{"compound": "C4H2KN5O6", "space_group": "P21/c", "method": "r2SCAN + spin-orbit coupling", "valence spin splitting [meV]": 0.00, "valence spin splitting coefficient α [eV Å]": 0.00, "conduction spin splitting [meV]": 0.00, "conduction spin splitting coefficient α [eV Å]": 0.00}
{"compound": "Sr(SH)2·2H2O", "space_group": "C2/m", "method": "r2SCAN + spin-orbit coupling", "valence spin splitting [meV]": 0.00, "valence spin splitting coefficient α [eV Å]": 0.00, "conduction spin splitting [meV]": 0.00, "conduction spin splitting coefficient α [eV Å]": 0.00}
{"compound": "Cs2Zn2O3", "space_group": "C2/m", "method": "r2SCAN + spin-orbit coupling", "valence spin splitting [meV]": 0.00, "valence spin splitting coefficient α [eV Å]": 0.00, "conduction spin splitting [meV]": 0.00, "conduction spin splitting coefficient α [eV Å]": 0.00}
{"compound": "Pb3O2Br2", "space_group": "Pnma", "method": "r2SCAN + spin-orbit coupling", "valence spin splitting [meV]": 0.00, "valence spin splitting coefficient α [eV Å]": 0.00, "conduction spin splitting [meV]": 0.00, "conduction spin splitting coefficient α [eV Å]": 0.00}
{"compound": "Ce2Ac2O7", "space_group": "Fd-3m", "method": "r2SCAN + spin-orbit coupling", "valence spin splitting [meV]": 0.00, "valence spin splitting coefficient α [eV Å]": 0.00, "conduction spin splitting [meV]": 0.00, "conduction spin splitting coefficient α [eV Å]": 0.00}
{"compound": "Rb2NiSb2", "space_group": "Cmcm", "method": "r2SCAN + spin-orbit coupling", "valence spin splitting [meV]": 0.00, "valence spin splitting coefficient α [eV Å]": 0.00, "conduction spin splitting [meV]": 0.00, "conduction spin splitting coefficient α [eV Å]": 0.00}
{"compound": "Cs3Tl3CaCl8", "space_group": "R-3m", "method": "r2SCAN + spin-orbit coupling", "valence spin splitting [meV]": 0.00, "valence spin splitting coefficient α [eV Å]": 0.00, "conduction spin splitting [meV]": 0.00, "conduction spin splitting coefficient α [eV Å]": 0.00}
{"compound": "NaTl3In2Cl6", "space_group": "C2/m", "method": "r2SCAN + spin-orbit coupling", "valence spin splitting [meV]": 0.00, "valence spin splitting coefficient α [eV Å]": 0.00, "conduction spin splitting [meV]": 0.00, "conduction spin splitting coefficient α [eV Å]": 0.00}
{"compound": "RbSnBrCl2", "space_group": "P21/m", "method": "r2SCAN + spin-orbit coupling", "valence spin splitting [meV]": 0.00, "valence spin splitting coefficient α [eV Å]": 0.00, "conduction spin splitting [meV]": 0.00, "conduction spin splitting coefficient α [eV Å]": 0.00}
{"compound": "C6H5N3O4", "space_group": "P-1", "method": "r2SCAN + spin-orbit coupling", "valence spin splitting [meV]": 0.00, "valence spin splitting coefficient α [eV Å]": 0.00, "conduction spin splitting [meV]": 0.00, "conduction spin splitting coefficient α [eV Å]": 0.00}
{"compound": "Rb2PbIn2O6", "space_group": "C2/m", "method": "r2SCAN + spin-orbit coupling", "valence spin splitting [meV]": 0.00, "valence spin splitting coefficient α [eV Å]": 0.00, "conduction spin splitting [meV]": 0.00, "conduction spin splitting coefficient α [eV Å]": 0.00}
{"compound": "K2PCl5", "space_group": "I4mm", "method": "r2SCAN + spin-orbit coupling", "valence spin splitting [meV]": 0.00, "conduction spin splitting [meV]": 0.00}
{"compound": "Ba2YGaS5", "space_group": "Cmc2_1", "method": "r2SCAN + spin-orbit coupling", "valence spin splitting [meV]": 0.00, "conduction spin splitting [meV]": 0.00}
{"compound": "BaY2O4", "space_group": "Cmcm", "method": "r2SCAN + spin-orbit coupling", "valence spin splitting [meV]": 0.00, "valence spin splitting coefficient α [eV Å]": 0.00, "conduction spin splitting [meV]": 0.00, "conduction spin splitting coefficient α [eV Å]": 0.00}
{"compound": "Li2CaCeTe4", "space_group": "P2/m", "method": "r2SCAN + spin-orbit coupling", "valence spin splitting [meV]": 0.00, "valence spin splitting coefficient α [eV Å]": 0.00, "conduction spin splitting [meV]": 0.00, "conduction spin splitting coefficient α [eV Å]": 0.00}
{"compound": "In2(BF4)F", "space_group": "Cm", "method": "r2SCAN + spin-orbit coupling", "valence spin splitting [meV]": 7, "conduction spin splitting [meV]": 2, "conduction spin splitting coefficient α [eV Å]": 0.35}
{"compound": "Tl2(OH)Br", "space_group": "P2_1/m", "method": "r2SCAN + spin-orbit coupling", "valence spin splitting [meV]": 0.00, "valence spin splitting coefficient α [eV Å]": 0.00, "conduction spin splitting [meV]": 0.00, "conduction spin splitting coefficient α [eV Å]": 0.00}
{"compound": "FrBeF3", "space_group": "Pnma", "method": "r2SCAN + spin-orbit coupling", "valence spin splitting [meV]": 0.00, "valence spin splitting coefficient α [eV Å]": 0.00, "conduction spin splitting [meV]": 0.00, "conduction spin splitting coefficient α [eV Å]": 0.00}
{"compound": "TlHgScF6", "space_group": "P312", "method": "r2SCAN + spin-orbit coupling", "valence spin splitting [meV]": 10, "conduction spin splitting [meV]": 0.00, "conduction spin splitting coefficient α [eV Å]": 0.05}
{"compound": "C12H10Cl3P", "space_group": "C2/c", "method": "r2SCAN + spin-orbit coupling", "valence spin splitting [meV]": 0.00, "valence spin splitting coefficient α [eV Å]": 0.00, "conduction spin splitting [meV]": 0.00, "conduction spin splitting coefficient α [eV Å]": 0.00}
{"compound": "Ba3SrPa2N6", "space_group": "C2/m", "method": "r2SCAN + spin-orbit coupling", "valence spin splitting [meV]": 0.00, "valence spin splitting coefficient α [eV Å]": 0.00, "conduction spin splitting [meV]": 0.00, "conduction spin splitting coefficient α [eV Å]": 0.00}
{"compound": "Y2CuScTe5", "space_group": "Cmc2_1", "method": "r2SCAN + spin-orbit coupling", "valence spin splitting [meV]": 29, "valence spin splitting coefficient α [eV Å]": 0.70, "conduction spin splitting [meV]": 0.00}
{"compound": "AgPbBiF6", "space_group": "P-31c", "method": "r2SCAN + spin-orbit coupling", "valence spin splitting [meV]": 0.00, "valence spin splitting coefficient α [eV Å]": 0.00, "conduction spin splitting [meV]": 0.00, "conduction spin splitting coefficient α [eV Å]": 0.00}
{"compound": "K8As2Se", "space_group": "Immm", "method": "r2SCAN + spin-orbit coupling", "valence spin splitting [meV]": 0.00, "valence spin splitting coefficient α [eV Å]": 0.00, "conduction spin splitting [meV]": 0.00, "conduction spin splitting coefficient α [eV Å]": 0.00}